We ran optB88-vdW//r2SCAN+rVV10 on MoO2Cl2 adsorbed on bare TiC(100) (1.21 nm² cell) (remark: not checked against measurements) and found that its ΔE_ads for the molecularly adsorbed state (negative = stable) is -3.39 eV.
We ran RPBE on the Mg atom at the [1-210]-axis symmetric tilt grain boundary on the (10-11) plane of hcp Ru (area per solute atom of 0.66 nm²) (remark: only its sign in r2SCAN was checked against measurements) and found that its ΔW_sep per solute atom (Rice-Wang), as-cleaved solute site, negative for embrittlement is -1.09 eV.
When the gas-phase reaction ZnCl2 → ZnCl + Cl is calculated with a collision-limit estimate on r2SCAN-D4//PBE0-D3(BJ) with Lindemann falloff (remark: not checked against measurements), the decadic logarithm of the maximum rate coefficient in s⁻¹ at 300 °C in 100 Pa of N2 is -27.3.
We ran PBEsol on rescaled r2SCAN geometries on a free-standing 1.13 nm thick (111) film of AlPt [P213, No. 198] (16-atomic-layer slab, asymmetrically terminated, top ending in Pt and truncated 0.87 Å above the next Al layer, 300 K, J ∥ [10-1]) (remark: not checked against measurements) and found that its conductance per unit width in the ballistic limit is 3.13 G₀/nm, its G_ballistic/A is 0.216 ×10¹⁵ S/m², its ballistic conductance per area normalized to the bulk value is 1.07 and its σ/σ_bulk (same constant τ) is 0.574.
We ran r2SCAN-D4//PBE0-D3(BJ) on the gas-phase reaction LaEt3 → LaHEt2 + C2H4 (remark: not checked against measurements; the saddle lies below the separated products) and found that its one-step enthalpic barrier at 298 K is 83.9 kJ mol⁻¹.
When a Zn atom (neighbours O at 1.93, 1.98, 2.09 and 2.17 Å; nearest metal In at 3.07 Å; 3.97 Å from the defect) at an O vacancy (charge +1; the missing O was bonded to 2 In, 1 Ga and 1 Zn; nearest metals Zn at 1.8 Å, In at 2.0 Å, Ga at 2.1 Å, In at 3.1 Å and Ga at 3.6 Å) in amorphous InGaZnO4 (cooled at 3 K/ps) is calculated with HSE06 on r2SCAN geometries (remark: a learned potential made the glass; it may ionize in a larger cell; this form is never the stable one in HSE06), the atomic s spin population ρ_s in the PAW sphere is 0.006 electrons, the α minus β p-electron population in the atom's PAW sphere is 0.003 electrons and the d contribution to the atomic spin moment inside the PAW sphere is 0.000 electrons.
We ran PBE0-D3(BJ)//ωB97X-D3(BJ) on the gas-phase electron–WF3(OH) collision process yielding the WF2(OH)⁺ fragment ion, a neutral F atom and 2 free electrons (remark: not checked against measurements; a ground state's spin is unsure) and found that its thermochemical reaction threshold ΔE(0 K) is 13.01 eV.
When an F atom (bonded to 3 Mo of the surface) of reacted SF6 (split into F3S (on O) and 3 × F (on Mo)) on Mo(110), with half a layer of O in threefold hollows (2×1) (coverage 0.89 per nm²) is calculated with r2SCAN ΔSCF on r2SCAN+rVV10 geometries (remark: its lab check passed, but had no case like this; other products may be lower), the F 1s binding energy (referenced to the Fermi level, calibrated to one measured line) is 684.52 eV.